Simulation summary

With GGA-PBEsol, we obtain for ordered BeZn<sub>2</sub>SeTe<sub>0.5</sub>S<sub>1.5</sub> (Cm) a hole mass (harmonic mean over directions) of 0.336 m_e, a shear modulus (Hill average) of 36.20 GPa, a Young's modulus (Hill average) of 93.00 GPa, a highest zone-centre vibration of the computed cell of 532.0 cm⁻¹, an energy of mixing from BeZn2SeTe2 and BeZn2SeS2 in the P3m1 structure of 3.950 meV/atom and a Poisson's ratio (Hill average) of 0.284.

Calculations on CoAl2 (Fm-3m) (on the lattice of PtAl2) with r²SCAN yield a density of states within about 0.2 eV of the Fermi level of 0.708 states/eV per atom, a mean Fermi velocity of 5.245 10⁵ m/s and a largest spin moment on one atom of 0.000 μB.

Calculations on BaSeCl (Immm) with SevenNet-0 (machine-learned potential) yield a volume of 34.7 Å³/atom.

With r²SCAN, we obtain for Nb4TaMo3 (P4/mmm) a resistivity from phonons at 300 K (in the basal plane) of 8.567 μΩ cm, a resistivity from phonons at 300 K (along c) of 12.90 μΩ cm, an electron-phonon coupling constant λ of 0.539 and an electrons' mean free path at 300 K of 8.005 nm.

Calculations on Zr<sub>3</sub>SnSSe<sub>7</sub> (P3m1) with TM (remark: doubtful: it includes the strain energy of another functional's geometry) yield an energy of formation of -1.19 eV/atom.

Calculations on Co<sub>4</sub>Fe<sub>3</sub>Ge<sub>2</sub> (P-3m1) with LDA yield a density of states within about 0.2 eV of the Fermi level of 0.946 states/eV per atom, a spin polarisation near the Fermi level of -49.85 % and a largest spin moment on one atom of 2.630 μB.

With SevenNet-0 (machine-learned potential), we obtain for BiInMg<sub>2</sub> (P4/mmm) a volume of 25.6 Å³/atom.

Calculations on AlCu<sub>2</sub>Mo (Cmmm) with GGA-PBEsol yield a volume of 12.9 Å³/atom.

With HISS, we obtain for HfTa<sub>2</sub>C<sub>2</sub>Si (I4mm) (using the Ta<sub>2</sub>NbC<sub>2</sub>Si cell parameters) a calculated band gap of 0.00 eV.

Calculations on Ga<sub>2</sub>CuPd<sub>4</sub>Y (P4/mmm) with GGA-PBEsol yield a density of states within about 0.2 eV of the Fermi level of 0.528 states/eV per atom.

Calculations on NbTiSiGe (Pmm2) with AM05 (remark: doubtful) yield a volume of 15.3 Å³/atom.

Calculations on CdPtSn2O6 (Cmmm) (at 3 GPa) with GGA-PBEsol (remark: without LO-TO splitting) yield a top optical phonon of 722 cm-1.